Computed values

monoclinic Ga4InAlSeS5 (No. 8); PET-MAD-S 1.6+D3(BJ) (machine-learned potential); Hill-averaged shear modulus G_H: 19.84 GPa; VRH Young's modulus: 50.18 GPa; max. Γ phonon freq. (computed cell): 435.1 cm⁻¹; mixing energy relative to In2Ga4SeS5 and Al2Ga4SeS5 in the Cm structure: 0.417 meV atom⁻¹; Poisson's ratio from the Hill-averaged bulk and shear moduli: 0.265
hexagonal In3Au2PtY3 (No. 189); MACE-MPA-0 (machine-learned potential); Hill-averaged shear modulus G_H: 35.41 GPa; VRH Young's modulus: 94.06 GPa; stiffness matrix element C11: 145.8 GPa; stiffness matrix element C12: 66.25 GPa; stiffness matrix element C13: 80.01 GPa; stiffness matrix element C33: 94.77 GPa